First-principles data

Compound	Symmetry	Case	Functional	Theoretical lowest direct band-gap energy E_dir [eV]	lab value
Mg2CdZn3Se6	P3m1	+1% (11-20) biaxial strain, out-of-plane dimension fixed	PBE0@PBE	2.693	-
moissanite-6H (SiC)	-	-	GW (G₀W₀@PBE)	4.064	SiC (3C, F-43m): smallest direct gap = 6.0 eV (298 K)
Zn5S2Se2Te	I-4m2	+2% uniaxial strain along [001]	DFT-LDA	0.994	-
CsRbGe2Cl6	Pm	-0.8% uniaxial strain along [100]	DFT (PBEsol)	3.582	-
HfSnS2Se2	P3m1	biaxially strained by -2.4% in the (0001) plane	PBE0	2.555	-
WMoO6	Pm	-	HSE06 hybrid DFT	3.552	-
Pb2InPO6	P4/mmm	-	DFT (PBE)	0.653	-
Ga4AsP3	P-43m	-	GLLB-SC	2.064	-
GeSn5N8	Pm	-	DFT (PBE)	0.159	-
CSiO4	Cmmm	-	mBJ	3.257	-
AlBN2	Amm2	under an applied pressure of 6 GPa	PBE+D3	2.826	-
Sc2Ge2Te5	P-3m1	-	HSEsol	1.062	-